LDA gives InGaPAs (space group Pmm2) a volume per atom of 23.4 A^3/atom.